Simulation summary

| formula | system | method | nearest Ir neighbour distance from the Mo solute [Å] | Bader charge on the Mo solute atom [e] | Mo solute Voronoi volume [Å3] |
|---|---|---|---|---|---|
| Mo impurity at the Σ9 (114)[1-10] symmetric tilt grain boundary in face-centered cubic Ir | optimal segregation site, A = 1.25 nm² per solute atom | r²SCAN | 2.67 | 1.23 | 15.0 |